Computed values

We ran Boltzmann equation in r2SCAN+rVV10 on ordered PbSe0.5S0.5 [R-3m, rhombohedral] (temperature: 300) and found that its mean lattice thermal conductivity at 300 K by the Boltzmann equation in r2SCAN is 1.37 W/(m K), its lattice thermal conductivity in its worst direction at 300 K by the Boltzmann equation in r2SCAN is 1.34 W/(m K), its ratio of the best direction's lattice thermal conductivity to the worst's at 300 K by the Boltzmann equation in r2SCAN is 1.05, its mean width of the phonons, as a share of their frequency, at 300 K by the Boltzmann equation in r2SCAN is 7.63 % and its share of the lattice thermal conductivity that is tunnelling between modes at 300 K by the Boltzmann equation in r2SCAN is 17.67 %. When ThSnNSeI [Pmmn, orthorhombic] (temperature: 300) is calculated with Boltzmann equation in r2SCAN+rVV10, the mean lattice thermal conductivity at 300 K by the Boltzmann equation in r2SCAN is 3.33 W/(m K), the lattice thermal conductivity in its worst direction at 300 K by the Boltzmann equation in r2SCAN is 0.28 W/(m K), the ratio of the best direction's lattice thermal conductivity to the worst's at 300 K by the Boltzmann equation in r2SCAN is 18.00, the mean width of the phonons, as a share of their frequency, at 300 K by the Boltzmann equation in r2SCAN is 2.91 % and the share of the lattice thermal conductivity that is tunnelling between modes at 300 K by the Boltzmann equation in r2SCAN is 3.41 %.